Calculated properties

According to r2SCAN, SrPd<sub>6</sub>Ga<sub>4</sub> (P-6m2, no. 187) has a reflectance (450 nm) of 52 %, a reflectance (550 nm) of 53 %, a reflectance (633 nm) of 58 % and a reflectance (650 nm) of 59 %.

At the r2SCAN level, CaMn2Si2 (I4/mmm) shows a reflectance (450 nm) of 45 %, a reflectance (550 nm) of 56 %, a reflectance (633 nm) of 52 % and a reflectance (650 nm) of 50 %.

At the r2SCAN level, HfNb<sub>2</sub>Al (P2<sub>1</sub>/m, no. 11) shows a reflectance (450 nm) of 49 %, a reflectance (550 nm) of 60 %, a reflectance (633 nm) of 60 % and a reflectance (650 nm) of 60 %.

According to r2SCAN, Ca<sub>3</sub>NiCu<sub>8</sub> (R-3m, no. 166) has a reflectance (450 nm) of 54 %, a reflectance (550 nm) of 61 %, a reflectance (633 nm) of 65 % and a reflectance (650 nm) of 67 %.

At the r2SCAN level, Ca<sub>5</sub>InGa<sub>4</sub> (P4/mmm, no. 123) shows a reflectance (450 nm) of 53 %, a reflectance (550 nm) of 65 %, a reflectance (633 nm) of 71 % and a reflectance (650 nm) of 71 %.

According to r2SCAN, Ca2AgGa3Al4 (P-4m2) has a reflectance (450 nm) of 61 %, a reflectance (550 nm) of 58 %, a reflectance (633 nm) of 52 % and a reflectance (650 nm) of 52 %.

According to r2SCAN, Sr<sub>2</sub>Ir<sub>2</sub>GaSn<sub>3</sub> (Cm, no. 8) has a reflectance (450 nm) of 40 %, a reflectance (550 nm) of 42 %, a reflectance (633 nm) of 51 % and a reflectance (650 nm) of 52 %.

According to r2SCAN, Pd<sub>5</sub>Pt<sub>3</sub> (R-3m, no. 166) has a reflectance (450 nm) of 70 %, a reflectance (550 nm) of 74 %, a reflectance (633 nm) of 77 % and a reflectance (650 nm) of 78 %.

According to r2SCAN, La<sub>2</sub>ZnIn (P4/mmm, no. 123) has a reflectance (450 nm) of 56 %, a reflectance (550 nm) of 62 %, a reflectance (633 nm) of 56 % and a reflectance (650 nm) of 56 %.

At the r2SCAN level, SrNb4O6 (P4/mmm) shows a reflectance (450 nm) of 30 %, a reflectance (550 nm) of 45 %, a reflectance (633 nm) of 42 % and a reflectance (650 nm) of 41 %.

According to r2SCAN, TiWTc (Cmcm, no. 63) has a reflectance (450 nm) of 57 %, a reflectance (550 nm) of 57 %, a reflectance (633 nm) of 58 % and a reflectance (650 nm) of 57 %.

At the r2SCAN level, ScPt<sub>2</sub>Cu (I4/mmm, no. 139) shows a reflectance (450 nm) of 53 %, a reflectance (550 nm) of 55 %, a reflectance (633 nm) of 59 % and a reflectance (650 nm) of 60 %.

According to r2SCAN, CaAg<sub>2</sub>TeS<sub>4</sub> (Imma, no. 74) has a reflectance (450 nm) of 55 %, a reflectance (550 nm) of 49 %, a reflectance (633 nm) of 42 % and a reflectance (650 nm) of 43 %.

At the r2SCAN level, Ni<sub>9</sub>AlGe<sub>2</sub> (P4/mmm, no. 123) shows a reflectance (450 nm) of 61 %, a reflectance (550 nm) of 69 %, a reflectance (633 nm) of 69 % and a reflectance (650 nm) of 69 %.

According to r2SCAN, C14 Laves phase SmRu<sub>2</sub> has a reflectance (450 nm) of 60 %, a reflectance (550 nm) of 66 %, a reflectance (633 nm) of 66 % and a reflectance (650 nm) of 66 %.

At the r2SCAN level, ZrPd<sub>6</sub>Sb (P4/mmm, no. 123) shows a reflectance (450 nm) of 59 %, a reflectance (550 nm) of 58 %, a reflectance (633 nm) of 54 % and a reflectance (650 nm) of 54 %.

At the r2SCAN level, LaHfIn6 (P4/mmm) shows a reflectance (450 nm) of 63 %, a reflectance (550 nm) of 66 %, a reflectance (633 nm) of 66 % and a reflectance (650 nm) of 66 %.

At the r2SCAN level, MnRh4Ga3 (Pmmm) shows a reflectance (450 nm) of 47 %, a reflectance (550 nm) of 47 %, a reflectance (633 nm) of 49 % and a reflectance (650 nm) of 49 %.

At the r2SCAN level, Y<sub>3</sub>RhPt<sub>2</sub>Al<sub>2</sub>Sn (Amm2, no. 38) shows a reflectance (450 nm) of 47 %, a reflectance (550 nm) of 47 %, a reflectance (633 nm) of 48 % and a reflectance (650 nm) of 48 %.

At the r2SCAN level, HfPt7Ge2 (I4/mmm) shows a reflectance (450 nm) of 59 %, a reflectance (550 nm) of 58 %, a reflectance (633 nm) of 55 % and a reflectance (650 nm) of 53 %.

According to r²SCAN+rVV10, Ba<sub>2</sub>AgZn<sub>3</sub>Sb<sub>4</sub> (P-4m2, no. 115) has a reflectance (450 nm) of 50 %, a reflectance (550 nm) of 45 %, a reflectance (633 nm) of 41 % and a reflectance (650 nm) of 41 %.

According to r2SCAN, SrZn2GeSi (I4mm) has a reflectance (450 nm) of 56 %, a reflectance (550 nm) of 50 %, a reflectance (633 nm) of 51 % and a reflectance (650 nm) of 51 %.

At the r2SCAN level, TiFe<sub>6</sub>Ge (P4/mmm, no. 123) shows a reflectance (450 nm) of 53 %, a reflectance (550 nm) of 50 %, a reflectance (633 nm) of 53 % and a reflectance (650 nm) of 55 %.

At the r2SCAN level, Ru<sub>2</sub>CrGe (P4/mmm, no. 123) shows a reflectance (450 nm) of 52 %, a reflectance (550 nm) of 54 %, a reflectance (633 nm) of 58 % and a reflectance (650 nm) of 59 %.

At the r2SCAN level, YGeSi (Cmcm, no. 63) shows a reflectance (450 nm) of 49 %, a reflectance (550 nm) of 48 %, a reflectance (633 nm) of 52 % and a reflectance (650 nm) of 53 %.

According to r2SCAN, Ti<sub>5</sub>MoFe<sub>4</sub> (P4/mmm, no. 123) has a reflectance (450 nm) of 59 %, a reflectance (550 nm) of 59 %, a reflectance (633 nm) of 60 % and a reflectance (650 nm) of 59 %.

At the r2SCAN level, NiPd<sub>4</sub>AlAs (P4/mmm, no. 123) shows a reflectance (450 nm) of 55 %, a reflectance (550 nm) of 64 %, a reflectance (633 nm) of 65 % and a reflectance (650 nm) of 67 %.

At the r2SCAN level, MgPd<sub>2</sub>Zn<sub>5</sub> (Pbam, no. 55) shows a reflectance (450 nm) of 57 %, a reflectance (550 nm) of 62 %, a reflectance (633 nm) of 67 % and a reflectance (650 nm) of 70 %.

At the r2SCAN level, Y<sub>4</sub>ZnIn<sub>3</sub> (P4/mmm, no. 123) shows a reflectance (450 nm) of 60 %, a reflectance (550 nm) of 57 %, a reflectance (633 nm) of 58 % and a reflectance (650 nm) of 58 %.

According to r2SCAN, VNiRuAl (F-43m, no. 216) has a reflectance (450 nm) of 53 %, a reflectance (550 nm) of 49 %, a reflectance (633 nm) of 52 % and a reflectance (650 nm) of 53 %.

At the r2SCAN level, Ti<sub>2</sub>FeRu (Fm-3m, no. 225) shows a reflectance (450 nm) of 62 %, a reflectance (550 nm) of 60 %, a reflectance (633 nm) of 60 % and a reflectance (650 nm) of 60 %.

At the r2SCAN level, CsCl-type ScCu shows a reflectance (450 nm) of 28 %, a reflectance (550 nm) of 37 %, a reflectance (633 nm) of 47 % and a reflectance (650 nm) of 49 %.